When antipolar orthorhombic (Pbca) ZrO$_2$ doped with 6.25 cat.% Sc, charge-compensated by oxygen vacancies on 1.56% of the O sites (ε$_{xx}$ = ε$_{yy}$ = -2% referred to the polar phase's (111) plane, this phase's own lowest-energy orientation, one SQS realization, Zr$_{30}$Sc$_2$O$_{63}$) is calculated with HSE06 on r2SCAN+rVV10 geometries (remark: not checked against measurements), the calculated band gap (counting any defect levels) is 4.89 eV.